First-principles data

formula; system; theory; remark; electron affinity [eV]
GeO; 2D slab; DFT-HSE06; -; 2.98
SnBiSbTe4; 2D slab; DFT-r2SCAN; doubtful; 4.29
Bi2Te2Se; 2D slab; DFT-HSE06; -; 4.40
WTe2; 2D slab; DFT-PBEsol; -; 3.55
MoTe2; sheet, +4.8% uniaxial strain along a shortest lattice vector, other dimensions held; DFT-PBE; -; 4.06
Hf4Se3S5; 2D slab, -1.2% biaxial strain in its plane; HSE06@PBE; -; 4.86
Mo2SeS3; 2D slab, -1.6% uniaxial strain along a shortest lattice vector; HSE06@PBE; -; 3.53
BiSb5Te9; 2D slab; revPBE; -; 4.28
CrOCl; 2D slab; DFT (LDA); -; 5.03
CrCl3; 2D slab, +2% biaxial strain in its plane; DFT-PBEsol; -; 4.91
GeTe; 2D slab; DFT-PBEsol; -; 4.58
GaSbSe3; sheet; DFT-PBE; doubtful; 4.23
Al2SeS; 2D slab, +3% biaxial strain in its plane; RPBE; -; 3.87
PbCl2; 2D slab, on the lattice of PbBr2; DFT (LDA); -; 4.59
GeBi2SeTe3; 2D slab; DFT-PBEsol; doubtful; 4.45
BiSb3Se3Te3; 2D slab, +1% uniaxial strain in its plane, at right angles to a shortest lattice vector; DFT-r2SCAN; doubtful; 4.64
MoSe2; 2D slab; DFT-HSE06; -; 3.84
Sn2CrMoTe6; 2D slab; DFT-PBE; -; 4.75
CrSBr; 2D slab, -2.4% uniaxial strain in its plane, at right angles to a shortest lattice vector; DFT-HSE06; -; 5.15
SnGe3Se4; 2D slab, -0.8% biaxial strain in its plane; rSCAN; doubtful: it relaxed to a cell whose proportions differ from the given one's by over 8%; 3.39
LiO4Br; 2D slab, on the lattice of LiO4I; DFT-PBEsol; -; 4.86
SnGeS4; 2D slab; DFT-PBE; -; 5.44
MoWSe4; sheet; DFT (LDA); -; 3.90
W2Te3S; 2D slab; DFT-PBEsol; doubtful; 3.89
In2SeS; sheet; DFT-r2SCAN; doubtful; 4.42
As4S3Te3; 2D slab; HSE06@PBE; -; 4.45
VSeTe; sheet; DFT-PBE; -; 5.04
LiGaI4; 2D slab; AM05; -; 4.95
Sb2Se2Te; sheet, -1.6% biaxial strain in its plane; PBE+D3(BJ); doubtful; 4.24
SnO2; 2D slab; DFT-HSE06; -; 5.52
ScGe2SbS5; 2D slab; RPBE; doubtful; 5.37
GeSc2Te4; 2D slab; optB88-vdW; doubtful; 5.38